Computed values

With DFT (r2SCAN), we obtain for YRbO2 in R-3m, No. 166 a calculated Eg of 4.2 eV.
With r2SCAN+rVV10, we obtain for Li5SCl3 in P3m1 a calculated Eg of 4.4 eV.